DFT results

Task: estimate the DFT-r2SCAN result for La2PtAl6Si4 (R-3m, no. 166).
Answer: mean interband ε2 from 800 to 2500 nm 18

Task: estimate the DFT-r2SCAN result for Nb2NiGe (P21/m, no. 11).
Answer: shear modulus 86.0 GPa, Young's modulus 225 GPa, Poisson ratio 0.31, density 8.48 g/cm³, hydrostatic bulk modulus 192 GPa and universal anisotropy index 0.83

Q: What does DFT-r2SCAN give for Y2CoIr3P4 (P-4m2, no. 115)?
A: The net moment is 0.00 μB/atom.

Task: estimate the DFT-r2SCAN result for SrIrO3 (R-3c).
Answer: mean Bader charge (Sr) 1.63 e, mean Bader charge (Ir) 1.74 e and mean Bader charge (O) -1.12 e